DFT results

the Σ21 (541)[-111] symmetric tilt grain boundary in fcc Al was studied in RPBE (remark: not checked against measurements; the work of separation may be too high), where its separation work equals 1.38 J/m2. Within r²SCAN, the Σ83 (735)[11-2] symmetric tilt grain boundary in diamond-cubic C (remark: not checked against measurements; the cut leaves faces that lie above the crystal's plain ones) is found to have a separation work of 7.68 J/m2.